{"compound": "Al2AsSb", "space_group": "R3m", "system": "neutral Sb vacancy, 28-atom cell", "method": "DFT-LDA", "remark": "doubtful: the moment doesn't fit the electron count, so bands are partly filled on this k-mesh", "calculated widest gap in the density of states around E_F [eV]": 0.810, "calculated energy separation between the highest filled and lowest empty states [eV]": 0.000}
{"compound": "BaPbO3", "space_group": "Imma, no. 74", "system": "neutral Pb vacancy defect (Vac_Pb), simulation box of 30 atoms", "method": "DFT (PBEsol)", "remark": "doubtful", "calculated widest gap in the density of states around E_F [eV]": 0.521}
{"compound": "wurtzite ZnO", "space_group": "P63mc", "system": "N substituting for O, 1 in 18", "method": "DFT (PBE)", "calculated widest gap in the density of states around E_F [eV]": 0.572, "calculated energy separation between the highest filled and lowest empty states [eV]": 0.000, "experiment": "undoped ZnO (P63mc): band gap 3.3 eV (298 K)"}
{"compound": "MgCdHgS3", "space_group": "P3m1, no. 156", "system": "neutral interstitial H atom (H_i), simulation box of 24 atoms", "method": "PW91", "calculated widest gap in the density of states around E_F [eV]": 0.928, "calculated energy separation between the highest filled and lowest empty states [eV]": 0.000}
{"compound": "Ge2SiN4", "space_group": "I-42d", "system": "In substituting for Ge, 25% In", "method": "DFT (PBEsol)", "calculated widest gap in the density of states around E_F [eV]": 1.556, "calculated energy separation between the highest filled and lowest empty states [eV]": 0.000}
{"compound": "BN", "space_group": "Cmc21", "system": "Si substituting for N, under +1% of biaxial strain in the (11-20) plane, 1 in 16", "method": "DFT (PBEsol)", "calculated widest gap in the density of states around E_F [eV]": 2.769, "calculated energy separation between the highest filled and lowest empty states [eV]": 0.118, "experiment": "undoped BN (h-BN, P63/mmc): band gap 6.1 eV"}
{"compound": "NaLiNb2O6", "space_group": "R3, no. 146", "system": "N at the O position (N_O) (4-fold site), site fraction 1/24", "method": "r2SCAN0", "remark": "doubtful", "calculated widest gap in the density of states around E_F [eV]": 3.157}
{"compound": "In3GaSe3S", "space_group": "P3m1, no. 156", "method": "PBE0", "calculated widest gap in the density of states around E_F [eV]": 1.823, "calculated energy separation between the highest filled and lowest empty states [eV]": 1.823}
{"compound": "6H-SiC", "space_group": "P6_3mc, no. 186", "system": "Al at the Si position (Al_Si) (site 1 of 3), site fraction 1/24", "method": "DFT (PBEsol)", "calculated widest gap in the density of states around E_F [eV]": 1.719, "calculated energy separation between the highest filled and lowest empty states [eV]": 0.000, "experiment": "undoped SiC (6H, P63mc): band gap 3.0 eV (300 K)"}
{"compound": "HfO2", "space_group": "P4_2/nmc, no. 137", "system": "La at the Hf position (La_Hf), site fraction 1/8", "method": "HSE06 hybrid DFT", "calculated widest gap in the density of states around E_F [eV]": 5.787, "calculated energy separation between the highest filled and lowest empty states [eV]": 0.000, "total spin moment per cell [μ_B]": 1, "largest local magnetic moment (spin contribution) [μ_B]": 0.105, "experiment": "undoped HfO2 (monoclinic, P21/c): band gap 5.7 eV"}
{"compound": "W2SSe3", "space_group": "P3m1, no. 156", "method": "HSE06 hybrid DFT", "calculated widest gap in the density of states around E_F [eV]": 1.377, "calculated energy separation between the highest filled and lowest empty states [eV]": 1.377}
{"compound": "WMoS3Se", "space_group": "P3m1, no. 156", "method": "DFT (PBE)", "calculated widest gap in the density of states around E_F [eV]": 0.740, "calculated energy separation between the highest filled and lowest empty states [eV]": 0.740}
{"compound": "AlGa3N4", "space_group": "P3m1", "system": "C substituting for N (site 4 of 4), 1 in 16", "method": "DFT (PBEsol)", "calculated widest gap in the density of states around E_F [eV]": 1.900, "calculated energy separation between the highest filled and lowest empty states [eV]": 0.000, "experiment": "Al0.25Ga0.75N (alloy, amorphous): optical gap 4.1 eV (film, from transmission cutoff near 300 nm, UV-visible transmission)"}
{"compound": "InGa3Al2N6", "space_group": "P3m1, no. 156", "system": "neutral Al vacancy defect (Vac_Al) (site 1 of 2), simulation box of 36 atoms", "method": "DFT (PBEsol)", "remark": "doubtful: the moment doesn't fit the electron count, so bands are partly filled on this k-mesh", "calculated widest gap in the density of states around E_F [eV]": 0.615, "calculated energy separation between the highest filled and lowest empty states [eV]": 0.000}
{"compound": "Ge3N4", "space_group": "I-43d, no. 220", "system": "O at the N position (O_N), site fraction 1/16", "method": "DFT (PBE)", "calculated widest gap in the density of states around E_F [eV]": 1.385, "calculated energy separation between the highest filled and lowest empty states [eV]": 0.000}
{"compound": "Al3InN4", "space_group": "P-43m, no. 215", "system": "neutral native N interstitial (N_i), simulation box of 32 atoms", "method": "HSE06@PBE", "remark": "doubtful", "calculated widest gap in the density of states around E_F [eV]": 2.074}